compound	system	theory	remark	result
two-atom system of uncharged H and Ca in free space	lowest-energy electronic solution found	scalar-relativistic r2SCAN	-	highest occupied one-electron energy level at an internuclear separation of 1.2 Å -3.03 eV; highest occupied one-electron energy level at an internuclear separation of 1.3 Å -3.07 eV; highest occupied one-electron energy level at an internuclear separation of 1.4 Å -3.12 eV; highest occupied one-electron energy level at an internuclear separation of 1.5 Å -3.18 eV
two-atom system of uncharged Ca and Zr in free space	lowest-energy electronic solution found	scalar-relativistic r2SCAN	-	highest occupied one-electron energy level at an internuclear separation of 1.2 Å -4.14 eV; highest occupied one-electron energy level at an internuclear separation of 1.3 Å -3.51 eV; highest occupied one-electron energy level at an internuclear separation of 1.4 Å -3.02 eV; highest occupied one-electron energy level at an internuclear separation of 1.5 Å -2.70 eV; highest occupied one-electron energy level at an internuclear separation of 1.6 Å -2.52 eV; highest occupied one-electron energy level at an internuclear separation of 1.8 Å -2.45 eV
two-atom system of uncharged Co and Rh in free space	lowest-energy electronic solution found	scalar-relativistic r2SCAN	-	highest occupied one-electron energy level at an internuclear separation of 0.3 Å -4.70 eV; highest occupied one-electron energy level at an internuclear separation of 0.35 Å -4.24 eV; highest occupied one-electron energy level at an internuclear separation of 0.4 Å -4.84 eV; highest occupied one-electron energy level at an internuclear separation of 0.45 Å -4.71 eV; highest occupied one-electron energy level at an internuclear separation of 0.5 Å -4.10 eV; highest occupied one-electron energy level at an internuclear separation of 0.6 Å -4.53 eV
an isolated pair of neutral O and Hg atoms	lowest electronic state found	scalar-relativistic r2SCAN	-	highest occupied one-electron energy level at an internuclear separation of 1.1 Å -5.71 eV; highest occupied one-electron energy level at an internuclear separation of 1.2 Å -6.00 eV; highest occupied one-electron energy level at an internuclear separation of 1.3 Å -6.25 eV; highest occupied one-electron energy level at an internuclear separation of 1.4 Å -6.42 eV; highest occupied one-electron energy level at an internuclear separation of 1.5 Å -6.48 eV; highest occupied one-electron energy level at an internuclear separation of 1.6 Å -6.46 eV
two-atom system of uncharged Na and Ti in free space	lowest-energy electronic solution found	scalar-relativistic r2SCAN	-	highest occupied one-electron energy level at an internuclear separation of 0.125 Å -4.90 eV; highest occupied one-electron energy level at an internuclear separation of 0.15 Å -4.79 eV; highest occupied one-electron energy level at an internuclear separation of 0.2 Å -2.87 eV; highest occupied one-electron energy level at an internuclear separation of 0.25 Å -2.56 eV; highest occupied one-electron energy level at an internuclear separation of 0.3 Å -2.37 eV; highest occupied one-electron energy level at an internuclear separation of 0.35 Å -2.51 eV
two-atom system of uncharged Ni and Cs in free space	lowest-energy electronic solution found	scalar-relativistic r2SCAN	-	highest occupied one-electron energy level at an internuclear separation of 0.7 Å -1.84 eV; highest occupied one-electron energy level at an internuclear separation of 0.8 Å -2.06 eV; highest occupied one-electron energy level at an internuclear separation of 0.9 Å -2.32 eV; highest occupied one-electron energy level at an internuclear separation of 1 Å -2.57 eV; highest occupied one-electron energy level at an internuclear separation of 1.1 Å -2.73 eV; highest occupied one-electron energy level at an internuclear separation of 1.2 Å -2.81 eV
an isolated pair of neutral Ar and Ba atoms	lowest electronic state found	scalar-relativistic r2SCAN	-	highest occupied one-electron energy level at an internuclear separation of 0.6 Å -4.14 eV; highest occupied one-electron energy level at an internuclear separation of 0.7 Å -4.31 eV; highest occupied one-electron energy level at an internuclear separation of 0.8 Å -4.77 eV; highest occupied one-electron energy level at an internuclear separation of 0.9 Å -2.99 eV; highest occupied one-electron energy level at an internuclear separation of 1 Å -2.49 eV; highest occupied one-electron energy level at an internuclear separation of 1.1 Å -3.10 eV
an isolated pair of neutral Ti and Ni atoms	lowest electronic state found	scalar-relativistic r2SCAN	-	highest occupied one-electron energy level at an internuclear separation of 0.5 Å -4.62 eV; highest occupied one-electron energy level at an internuclear separation of 0.6 Å -3.89 eV; highest occupied one-electron energy level at an internuclear separation of 0.7 Å -3.86 eV; highest occupied one-electron energy level at an internuclear separation of 0.8 Å -3.96 eV; highest occupied one-electron energy level at an internuclear separation of 0.9 Å -2.82 eV; highest occupied one-electron energy level at an internuclear separation of 1 Å -3.24 eV
two-atom system of uncharged Sb and I in free space	lowest-energy electronic solution found	scalar-relativistic r2SCAN	-	highest occupied one-electron energy level at an internuclear separation of 0.8 Å -3.13 eV; highest occupied one-electron energy level at an internuclear separation of 0.9 Å -2.62 eV; highest occupied one-electron energy level at an internuclear separation of 1 Å -2.97 eV; highest occupied one-electron energy level at an internuclear separation of 1.1 Å -3.26 eV; highest occupied one-electron energy level at an internuclear separation of 1.2 Å -3.49 eV; highest occupied one-electron energy level at an internuclear separation of 1.3 Å -3.66 eV
an isolated pair of neutral Ru and Ba atoms	lowest electronic state found	scalar-relativistic r2SCAN	-	highest occupied one-electron energy level at an internuclear separation of 0.8 Å -2.15 eV; highest occupied one-electron energy level at an internuclear separation of 0.9 Å -2.19 eV; highest occupied one-electron energy level at an internuclear separation of 1 Å -3.22 eV; highest occupied one-electron energy level at an internuclear separation of 1.1 Å -4.12 eV; highest occupied one-electron energy level at an internuclear separation of 1.2 Å -5.51 eV; highest occupied one-electron energy level at an internuclear separation of 1.3 Å -5.73 eV
two-atom system of uncharged N and Tc in free space	lowest-energy electronic solution found	scalar-relativistic r2SCAN	-	highest occupied one-electron energy level at an internuclear separation of 0.15 Å -3.68 eV; highest occupied one-electron energy level at an internuclear separation of 0.2 Å -3.07 eV; highest occupied one-electron energy level at an internuclear separation of 0.25 Å -5.54 eV; highest occupied one-electron energy level at an internuclear separation of 0.3 Å -5.32 eV; highest occupied one-electron energy level at an internuclear separation of 0.35 Å -4.94 eV; highest occupied one-electron energy level at an internuclear separation of 0.4 Å -4.60 eV
two-atom system of uncharged K and Ca in free space	lowest-energy electronic solution found	scalar-relativistic r2SCAN	-	highest occupied one-electron energy level at an internuclear separation of 1.8 Å -1.82 eV; highest occupied one-electron energy level at an internuclear separation of 2 Å -2.05 eV; highest occupied one-electron energy level at an internuclear separation of 2.2 Å -2.31 eV; highest occupied one-electron energy level at an internuclear separation of 2.4 Å -2.38 eV; highest occupied one-electron energy level at an internuclear separation of 2.6 Å -2.32 eV; highest occupied one-electron energy level at an internuclear separation of 2.8 Å -2.22 eV
two-atom system of uncharged Zn and Cd in free space	lowest-energy electronic solution found	scalar-relativistic r2SCAN	-	highest occupied one-electron energy level at an internuclear separation of 1.4 Å -3.96 eV; highest occupied one-electron energy level at an internuclear separation of 1.5 Å -4.13 eV; highest occupied one-electron energy level at an internuclear separation of 1.6 Å -4.20 eV; highest occupied one-electron energy level at an internuclear separation of 1.8 Å -4.34 eV; highest occupied one-electron energy level at an internuclear separation of 2 Å -4.47 eV; highest occupied one-electron energy level at an internuclear separation of 2.2 Å -4.61 eV
two-atom system of uncharged Xe and Pb in free space	lowest-energy electronic solution found	scalar-relativistic r2SCAN	-	highest occupied one-electron energy level at an internuclear separation of 2.6 Å -3.78 eV; highest occupied one-electron energy level at an internuclear separation of 2.8 Å -3.85 eV; highest occupied one-electron energy level at an internuclear separation of 3 Å -3.91 eV; highest occupied one-electron energy level at an internuclear separation of 3.25 Å -3.99 eV
an isolated pair of neutral Xe and W atoms	lowest electronic state found	scalar-relativistic r2SCAN	-	highest occupied one-electron energy level at an internuclear separation of 0.4 Å -5.35 eV; highest occupied one-electron energy level at an internuclear separation of 0.45 Å -4.48 eV; highest occupied one-electron energy level at an internuclear separation of 0.5 Å -4.58 eV; highest occupied one-electron energy level at an internuclear separation of 0.6 Å -3.57 eV; highest occupied one-electron energy level at an internuclear separation of 0.7 Å -3.27 eV; highest occupied one-electron energy level at an internuclear separation of 0.8 Å -3.83 eV
two-atom system of uncharged I and Hg in free space	lowest-energy electronic solution found	scalar-relativistic r2SCAN	-	highest occupied one-electron energy level at an internuclear separation of 0.4 Å -4.07 eV; highest occupied one-electron energy level at an internuclear separation of 0.45 Å -3.69 eV; highest occupied one-electron energy level at an internuclear separation of 0.5 Å -3.68 eV; highest occupied one-electron energy level at an internuclear separation of 0.6 Å -3.84 eV; highest occupied one-electron energy level at an internuclear separation of 0.7 Å -2.41 eV; highest occupied one-electron energy level at an internuclear separation of 0.8 Å -2.15 eV
two-atom system of uncharged Ga and Hg in free space	lowest-energy electronic solution found	scalar-relativistic r2SCAN	-	highest occupied one-electron energy level at an internuclear separation of 1.4 Å -4.53 eV; highest occupied one-electron energy level at an internuclear separation of 1.5 Å -4.37 eV; highest occupied one-electron energy level at an internuclear separation of 1.6 Å -4.24 eV; highest occupied one-electron energy level at an internuclear separation of 1.8 Å -4.03 eV; highest occupied one-electron energy level at an internuclear separation of 2 Å -3.86 eV; highest occupied one-electron energy level at an internuclear separation of 2.2 Å -3.70 eV
two-atom system of uncharged Zn and As in free space	lowest-energy electronic solution found	scalar-relativistic r2SCAN	-	highest occupied one-electron energy level at an internuclear separation of 2 Å -4.75 eV; highest occupied one-electron energy level at an internuclear separation of 2.2 Å -4.62 eV; highest occupied one-electron energy level at an internuclear separation of 2.4 Å -4.79 eV
two-atom system of uncharged Nb and Pd in free space	lowest-energy electronic solution found	scalar-relativistic r2SCAN	-	highest occupied one-electron energy level at an internuclear separation of 0.7 Å -4.14 eV; highest occupied one-electron energy level at an internuclear separation of 0.8 Å -3.45 eV; highest occupied one-electron energy level at an internuclear separation of 0.9 Å -3.71 eV; highest occupied one-electron energy level at an internuclear separation of 1 Å -4.09 eV; highest occupied one-electron energy level at an internuclear separation of 1.1 Å -3.69 eV; highest occupied one-electron energy level at an internuclear separation of 1.2 Å -3.55 eV
an isolated pair of neutral Cd and La atoms	lowest electronic state found	scalar-relativistic r2SCAN	-	highest occupied one-electron energy level at an internuclear separation of 0.35 Å -2.89 eV; highest occupied one-electron energy level at an internuclear separation of 0.4 Å -3.69 eV; highest occupied one-electron energy level at an internuclear separation of 0.45 Å -6.17 eV; highest occupied one-electron energy level at an internuclear separation of 0.5 Å -6.56 eV; highest occupied one-electron energy level at an internuclear separation of 0.6 Å -5.37 eV; highest occupied one-electron energy level at an internuclear separation of 0.7 Å -3.93 eV
two-atom system of uncharged Ga and Nb in free space	lowest-energy electronic solution found	scalar-relativistic r2SCAN	-	highest occupied one-electron energy level at an internuclear separation of 0.7 Å -3.83 eV; highest occupied one-electron energy level at an internuclear separation of 0.8 Å -3.91 eV; highest occupied one-electron energy level at an internuclear separation of 0.9 Å -4.28 eV; highest occupied one-electron energy level at an internuclear separation of 1 Å -4.35 eV; highest occupied one-electron energy level at an internuclear separation of 1.1 Å -4.41 eV; highest occupied one-electron energy level at an internuclear separation of 1.2 Å -4.28 eV
two-atom system of uncharged Rh and La in free space	lowest-energy electronic solution found	scalar-relativistic r2SCAN	-	highest occupied one-electron energy level at an internuclear separation of 0.35 Å -4.95 eV; highest occupied one-electron energy level at an internuclear separation of 0.4 Å -4.61 eV; highest occupied one-electron energy level at an internuclear separation of 0.45 Å -3.91 eV; highest occupied one-electron energy level at an internuclear separation of 0.5 Å -4.33 eV; highest occupied one-electron energy level at an internuclear separation of 0.6 Å -5.35 eV; highest occupied one-electron energy level at an internuclear separation of 0.7 Å -3.68 eV
an isolated pair of neutral Au atoms	lowest electronic state found	scalar-relativistic r2SCAN	-	highest occupied one-electron energy level at an internuclear separation of 1.6 Å -5.16 eV; highest occupied one-electron energy level at an internuclear separation of 1.8 Å -5.48 eV; highest occupied one-electron energy level at an internuclear separation of 2 Å -5.78 eV; highest occupied one-electron energy level at an internuclear separation of 2.2 Å -6.08 eV; highest occupied one-electron energy level at an internuclear separation of 2.4 Å -6.32 eV
two-atom system of uncharged He and Bi in free space	lowest-energy electronic solution found	scalar-relativistic r2SCAN	-	highest occupied one-electron energy level at an internuclear separation of 1.4 Å -4.38 eV; highest occupied one-electron energy level at an internuclear separation of 1.5 Å -4.32 eV; highest occupied one-electron energy level at an internuclear separation of 1.6 Å -4.28 eV; highest occupied one-electron energy level at an internuclear separation of 1.8 Å -4.23 eV; highest occupied one-electron energy level at an internuclear separation of 2 Å -4.20 eV; highest occupied one-electron energy level at an internuclear separation of 2.2 Å -4.65 eV
two-atom system of uncharged W and Ir in free space	lowest-energy electronic solution found	scalar-relativistic r2SCAN	-	highest occupied one-electron energy level at an internuclear separation of 1.6 Å -3.73 eV; highest occupied one-electron energy level at an internuclear separation of 1.8 Å -4.04 eV; highest occupied one-electron energy level at an internuclear separation of 2 Å -4.31 eV
an isolated pair of neutral Tc and Pb atoms	lowest electronic state found	scalar-relativistic r2SCAN	-	highest occupied one-electron energy level at an internuclear separation of 0.4 Å -3.65 eV; highest occupied one-electron energy level at an internuclear separation of 0.45 Å -3.50 eV; highest occupied one-electron energy level at an internuclear separation of 0.5 Å -4.87 eV; highest occupied one-electron energy level at an internuclear separation of 0.6 Å -4.56 eV; highest occupied one-electron energy level at an internuclear separation of 0.7 Å -4.67 eV; highest occupied one-electron energy level at an internuclear separation of 0.8 Å -4.72 eV
two-atom system of uncharged Ar and Os in free space	lowest-energy electronic solution found	scalar-relativistic r2SCAN	-	highest occupied one-electron energy level at an internuclear separation of 1.3 Å -5.11 eV; highest occupied one-electron energy level at an internuclear separation of 1.4 Å -4.53 eV; highest occupied one-electron energy level at an internuclear separation of 1.5 Å -4.11 eV; highest occupied one-electron energy level at an internuclear separation of 1.6 Å -4.16 eV; highest occupied one-electron energy level at an internuclear separation of 1.8 Å -4.21 eV; highest occupied one-electron energy level at an internuclear separation of 2 Å -4.56 eV
two-atom system of uncharged Sr and Mo in free space	lowest-energy electronic solution found	scalar-relativistic r2SCAN	the basis may hold a barely bound electron too tightly	highest occupied one-electron energy level at an internuclear separation of 0.35 Å -0.43 eV
two-atom system of uncharged Ca and Y in free space	lowest-energy electronic solution found	scalar-relativistic r2SCAN	-	highest occupied one-electron energy level at an internuclear separation of 0.6 Å -4.25 eV; highest occupied one-electron energy level at an internuclear separation of 0.7 Å -3.81 eV; highest occupied one-electron energy level at an internuclear separation of 0.8 Å -3.97 eV; highest occupied one-electron energy level at an internuclear separation of 0.9 Å -4.52 eV; highest occupied one-electron energy level at an internuclear separation of 1 Å -4.12 eV; highest occupied one-electron energy level at an internuclear separation of 1.1 Å -4.12 eV
an isolated pair of neutral He and Os atoms	lowest electronic state found	scalar-relativistic r2SCAN	-	highest occupied one-electron energy level at an internuclear separation of 2.4 Å -4.78 eV; highest occupied one-electron energy level at an internuclear separation of 2.6 Å -4.85 eV; highest occupied one-electron energy level at an internuclear separation of 2.8 Å -4.90 eV; highest occupied one-electron energy level at an internuclear separation of 3 Å -4.94 eV
two-atom system of uncharged Ca and Ba in free space	lowest-energy electronic solution found	scalar-relativistic r2SCAN	-	highest occupied one-electron energy level at an internuclear separation of 1.3 Å -3.10 eV; highest occupied one-electron energy level at an internuclear separation of 1.4 Å -3.02 eV; highest occupied one-electron energy level at an internuclear separation of 1.5 Å -2.69 eV; highest occupied one-electron energy level at an internuclear separation of 1.6 Å -2.48 eV; highest occupied one-electron energy level at an internuclear separation of 1.8 Å -2.48 eV; highest occupied one-electron energy level at an internuclear separation of 2 Å -2.55 eV
two-atom system of uncharged N and Sb in free space	lowest-energy electronic solution found	scalar-relativistic r2SCAN	-	highest occupied one-electron energy level at an internuclear separation of 1 Å -3.02 eV; highest occupied one-electron energy level at an internuclear separation of 1.1 Å -3.75 eV; highest occupied one-electron energy level at an internuclear separation of 1.2 Å -4.70 eV; highest occupied one-electron energy level at an internuclear separation of 1.3 Å -5.44 eV; highest occupied one-electron energy level at an internuclear separation of 1.4 Å -5.96 eV; highest occupied one-electron energy level at an internuclear separation of 1.5 Å -6.34 eV